Calculated properties

GGA-PBE run on (10-10)-oriented NaInO2 surface (space group R-3m), slab thickness = 4.7 Å finished: surface formation energy = 1.5 J/m^2
LDA run on sphalerite (ZnS), (1 1 0) face, slab thickness = 17.0 Å (remark: doubtful: it includes the strain energy of another functional's geometry) finished: surface formation energy = 0.7 J/m^2
GGA-PBEsol run on (1 1 0)-oriented NbC surface (space group F-43m), slab thickness = 8.5 Å finished: surface formation energy = 2.2 J/m^2 [observed: NbC (Fm-3m): mean surface energy 2.35 J/m²]
GGA-PBEsol run on (1 0 0)-oriented ordered In0.4Al0.6P0.8As0.2 surface (space group Imm2), slab thickness = 6.0 Å finished: surface formation energy = 0.9 J/m^2
GGA-PBEsol run on (0 1 0)-oriented RhSi surface (space group P21/c), slab thickness = 6.9 Å (remark: doubtful: it includes the strain energy of another functional's geometry) finished: surface formation energy = 2.1 J/m^2
r²SCAN run on (11-20)-oriented ordered Cd0.25Zn0.75O surface (space group P3m1), slab thickness = 6.6 Å (remark: doubtful: it includes the strain energy of another functional's geometry) finished: surface formation energy = 1.0 J/m^2
SevenNet-0 (machine-learned potential) run on (1 1 0)-oriented RuCoSi2 surface (space group P4/mmm), slab thickness = 4.1 Å finished: surface formation energy = 1.0 J/m^2
PET-OMAD-S (machine-learned potential) run on (1 1 0)-oriented HfPtSi surface (space group F-43m), slab thickness = 4.3 Å finished: surface formation energy = 2.1 J/m^2
GGA-PBE run on (0 0 1)-oriented IrPd2NiGe2 surface (space group P-4m2), slab thickness = 12.9 Å finished: surface formation energy = 1.2 J/m^2
GGA-PBE run on (0 1 0)-oriented Pd4Ni2Si3 surface (space group Amm2), slab thickness = 15.9 Å (remark: doubtful: it includes the strain energy of another functional's geometry) finished: surface formation energy = 1.8 J/m^2
MACE-MPA-0 (machine-learned potential) run on ilmenite-type LiNbO3 (space group R-3), (10-11) surface, 4.3 Å film finished: surface formation energy = 0.7 J/m^2
PW91 run on (1 1 0)-oriented Au surface (space group Im-3m), slab thickness = 7.0 Å finished: surface formation energy = 1.1 J/m^2 [observed: Au (fcc, Fm-3m): mean surface energy 1.4 J/m² (solid surface tension)]
LDA run on (11-20)-oriented Al2NP surface (space group P3m1), slab thickness = 7.0 Å finished: surface formation energy = 0.6 J/m^2
LAK run on TiO2 (space group P6222), (10-11) surface, 7.8 Å film (remark: doubtful: it includes the strain energy of another functional's geometry) finished: surface formation energy = 0.3 J/m^2 [observed: TiO2 (rutile, P42/mnm): mean surface energy 2.2 J/m² (surface enthalpy)]
SevenNet-l3i5 (machine-learned potential) run on (11-20)-oriented In2CO surface (space group P3m1), slab thickness = 3.7 Å finished: surface formation energy = 0.8 J/m^2
GGA-PBEsol run on (0 0 1)-oriented NiNbO4 surface (space group P2/c), slab thickness = 9.9 Å finished: surface formation energy = 1.1 J/m^2
SevenNet-l3i5 (machine-learned potential) run on (11-20)-oriented MgInAlO4 surface (space group R3m), slab thickness = 4.9 Å finished: surface formation energy = 1.2 J/m^2
PET-OMat-S (machine-learned potential) run on (1 1 0)-oriented CuAlTe2 surface (space group I-42d), slab thickness = 8.5 Å finished: surface formation energy = 0.3 J/m^2
EAM (force field) run on (0 0 1)-oriented Fe2Pt3Ni surface (space group P2/m), slab thickness = 6.6 Å finished: surface formation energy = 2.4 J/m^2
r²SCAN run on (11-20)-oriented rhombohedral NaNbO3 surface (space group R3c), slab thickness = 8.2 Å finished: surface formation energy = 1.1 J/m^2
GGA-PBEsol run on Ta2NbC3 (space group C2/m), (100) surface, 6.7 Å film finished: surface formation energy = 1.8 J/m^2
PBE+D3(BJ) run on tetragonal SiS2 (space group I-42d), (110) surface, 10.0 Å film (remark: doubtful: it includes the strain energy of another functional's geometry) finished: surface formation energy = 0.8 J/m^2
GGA-PBE run on (11-20)-oriented ordered In0.5Al0.5P0.5As0.5 surface (space group R3m), slab thickness = 6.1 Å (remark: doubtful: it includes the strain energy of another functional's geometry) finished: surface formation energy = 0.6 J/m^2
CHGNet 0.3.0 (machine-learned potential) run on (0001)-oriented CrSi2-type NbGe2 surface, slab thickness = 6.8 Å finished: surface formation energy = 0.7 J/m^2